Calculated properties

* Ti$_2$VC$_2$ [No. 12]: r2SCAN total magnetic moment per atom 0.0 μB/atom
* Ti2PS [P63/mmc]: PBE total magnetic moment per atom 0.0 μB/atom
* lonsdaleite (carbon): r²SCANh total magnetic moment per atom 0.0 μB/atom
* V$_2$(BO$_3$)(CO$_3$) [No. 13]: r2SCAN total magnetic moment per atom 0.5 μB/atom
* Cs$_4$CuAuSb$_2$ [No. 12]: r²SCAN+rVV10 total magnetic moment per atom 0.0 μB/atom
* MoFeAl4 [F222]: r2SCAN total magnetic moment per atom 0.3 μB/atom
* LiAgF$_3$ [No. 204]: r2SCAN total magnetic moment per atom 0.1 μB/atom
* YbCN3H3 [P63/m]: PBE total magnetic moment per atom 0.0 μB/atom
* BOF (boron fluoride oxide) [No. 31]: HSE06+D3 total magnetic moment per atom 0.0 μB/atom
* cotunnite-type uranium(IV) oxide: r²SCAN+U total magnetic moment per atom 0.0 μB/atom
* cristobalite-type boron arsenate: PBE total magnetic moment per atom 0.0 μB/atom
* Cs$_{12}$Ag$_6$F$_{19}$ [No. 2]: r2SCAN (remark: the magnetic order is undecided) total magnetic moment per atom 0.0 μB/atom
* LiCa$_2$Ga [No. 225]: PBE total magnetic moment per atom 0.0 μB/atom
* Hg5Br3Cl [Cm]: r²SCAN+D3 total magnetic moment per atom 0.0 μB/atom
* ThFeCo$_3$B [No. 191]: r2SCAN total magnetic moment per atom 0.7 μB/atom
* RbIF$_6$ [No. 225]: PBE total magnetic moment per atom 0.0 μB/atom
* GaV(OH)$_6$ [No. 1]: r²SCAN+U+rVV10 (remark: the magnetic order is undecided) total magnetic moment per atom 0.1 μB/atom
* Sr$_2$FeP$_2$ [No. 72]: r2SCAN total magnetic moment per atom 0.0 μB/atom
* CaInGe [No. 194]: r2SCAN total magnetic moment per atom 0.0 μB/atom
* NaTmYb2O4 [Cmmm]: r2SCAN (remark: 4f moments left out) total magnetic moment per atom 0.0 μB/atom
* CuIrS$_3$ [No. 51]: r2SCAN total magnetic moment per atom 0.0 μB/atom
* chalcostibite CuSbS2 [Pnma]: r²SCAN+rVV10 total magnetic moment per atom 0.0 μB/atom
* ScPaF$_8$ [No. 89]: r²SCAN+rVV10 total magnetic moment per atom 0.0 μB/atom
* ThUOs6B2 [Fm-3m]: r2SCAN total magnetic moment per atom 0.1 μB/atom